First-principles data

Ba2Ag [I4/mmm]
functional: r²SCAN
average DOS within approximately ±0.2 eV of the Fermi level: 0.936 states/eV per atom
avg. Fermi velocity v_F: 3.940 10⁵ m/s

TaMoSi [Pnma], (100) surface, 3.4 Å film
functional: GGA-PBEsol
remark: doubtful
average DOS within approximately ±0.2 eV of the Fermi level: 0.758 states/eV per atom

Sc4Ir3 [R-3m]
functional: r²SCAN
average DOS within approximately ±0.2 eV of the Fermi level: 0.587 states/eV per atom

(100)-oriented orthorhombic ruthenium diboride surface, 10.0 Å slab
functional: r²SCAN
average DOS within approximately ±0.2 eV of the Fermi level: 0.267 states/eV per atom

Ca2Ir2Al3 [C2/m]
functional: r²SCAN
average DOS within approximately ±0.2 eV of the Fermi level: 0.434 states/eV per atom

(010)-oriented ZrTiNbN3 surface [C2/c], 9.3 Å slab
functional: r²SCAN
average DOS within approximately ±0.2 eV of the Fermi level: 0.444 states/eV per atom

TaV2N [C2/m], (010) surface, 4.4 Å film
functional: r²SCAN
average DOS within approximately ±0.2 eV of the Fermi level: 0.906 states/eV per atom

(110)-oriented La2AsTe surface [P4/mmm], 15.6 Å slab
functional: HSE06
remark: doubtful
average DOS within approximately ±0.2 eV of the Fermi level: 0.344 states/eV per atom

Zr3S [Cmcm]
functional: GGA-PBEsol
average DOS within approximately ±0.2 eV of the Fermi level: 0.634 states/eV per atom
Hill-averaged shear modulus G_H: 57.32 GPa
Hill-averaged Young's modulus: 149.7 GPa
ν_H: 0.306
speed of sound (longitudinal, polycrystalline): 5.513 km s⁻¹
v_t (polycrystal): 2.916 km s⁻¹

Nb3Ge2 [P4/mbm]
functional: r²SCAN
average DOS within approximately ±0.2 eV of the Fermi level: 0.557 states/eV per atom

Fe2PtPdNi2 [P4/mmm], (101) surface, 10.2 Å film
functional: r²SCAN
average DOS within approximately ±0.2 eV of the Fermi level: 0.791 states/eV per atom
spin polarization near E_F: -57.53 %
maximum site-projected spin moment: 3.264 μB

(001)-oriented VCr2 surface [I4/mmm], 17.2 Å slab
functional: r²SCAN
remark: doubtful
average DOS within approximately ±0.2 eV of the Fermi level: 0.686 states/eV per atom
spin polarization near E_F: -12.05 %
maximum site-projected spin moment: 2.990 μB

(11-20)-oriented Mg2Au4AgAl surface [R-3m], 9.1 Å slab
functional: HSE06
average DOS within approximately ±0.2 eV of the Fermi level: 0.268 states/eV per atom

(010)-oriented Ti2WMoC4 surface [C2/m], 7.6 Å slab
functional: r²SCAN
average DOS within approximately ±0.2 eV of the Fermi level: 0.480 states/eV per atom

CaNiSi2, slab model of the (11-20) surface, thickness t ≈ 8 Å (ordered-cell indices), La substitution at the outermost Ca sites
functional: HSE03+SOC
average DOS within approximately ±0.2 eV of the Fermi level: 0.345 states/eV per atom

(100)-oriented Sc2Al3Ge2 surface [C2/m], 4.8 Å slab
functional: HSE06
average DOS within approximately ±0.2 eV of the Fermi level: 0.305 states/eV per atom

Pt2NiIn4 [R-3m]
functional: LDA
average DOS within approximately ±0.2 eV of the Fermi level: 0.525 states/eV per atom

(100)-oriented PtAu surface [Cmmm], 6.9 Å slab
functional: WC
average DOS within approximately ±0.2 eV of the Fermi level: 0.881 states/eV per atom

hafnium ditelluride [R-3m], 2D slab, layer count 2
functional: MS2
average DOS within approximately ±0.2 eV of the Fermi level: 0.242 states/eV per atom

La2Pt6Zn, (0001) film, about 12 Å thick (on the ordered crystal's own axes), with Pd for the outermost Pt
functional: GGA-PBEsol
average DOS within approximately ±0.2 eV of the Fermi level: 0.224 states/eV per atom

(110)-oriented Ge2SnTe4 surface [C2/m], 7.7 Å slab
functional: r2SCAN+SOC
average DOS within approximately ±0.2 eV of the Fermi level: 0.283 states/eV per atom

TaTiSi2 [R-3m]
functional: BLYP
average DOS within approximately ±0.2 eV of the Fermi level: 0.622 states/eV per atom
avg. Fermi velocity v_F: 3.936 10⁵ m/s

Ni3Si [Pm-3m], (311) surface, 6.3 Å film
functional: HSE06
average DOS within approximately ±0.2 eV of the Fermi level: 0.409 states/eV per atom

Sc5TiIn6 [Immm], (001) surface, 19.9 Å film
functional: HISS
average DOS within approximately ±0.2 eV of the Fermi level: 0.359 states/eV per atom
spin polarization near E_F: 10.09 %
maximum site-projected spin moment: 1.679 μB

In3PAs2 [P-3m1]
functional: MS-B86bl
remark: doubtful
average DOS within approximately ±0.2 eV of the Fermi level: 0.496 states/eV per atom

(11-20)-oriented Co2Pd3Ni surface [P3m1], 3.9 Å slab
functional: r²SCAN
average DOS within approximately ±0.2 eV of the Fermi level: 0.936 states/eV per atom
spin polarization near E_F: -59.94 %
maximum site-projected spin moment: 2.221 μB

Hf3Au2CuAl3 [P-62m]
functional: r2SCAN+SOC
average DOS within approximately ±0.2 eV of the Fermi level: 0.327 states/eV per atom

Mg2Zr2Zn, (001) film, about 10 Å thick (on the ordered crystal's own axes), with Hg for the outermost Mg
functional: optB88-vdW
average DOS within approximately ±0.2 eV of the Fermi level: 0.717 states/eV per atom

(110)-oriented HfV2WN2 surface [P4mm], 4.3 Å slab
functional: GGA-PBEsol
average DOS within approximately ±0.2 eV of the Fermi level: 0.967 states/eV per atom

(100)-oriented HfTi2N surface [Cmmm], 9.1 Å slab
functional: r²SCAN
average DOS within approximately ±0.2 eV of the Fermi level: 0.743 states/eV per atom

(010)-oriented LaAuZn2Si surface [Imm2], 12.7 Å slab
functional: GGA-PBEsol
average DOS within approximately ±0.2 eV of the Fermi level: 0.443 states/eV per atom

Ru2PtAl3, slab model of the (101) surface, t_film ≈ 11 Å, surface ∥ parent {310}_cubic, outermost Al → Ge
functional: HSE06
average DOS within approximately ±0.2 eV of the Fermi level: 0.275 states/eV per atom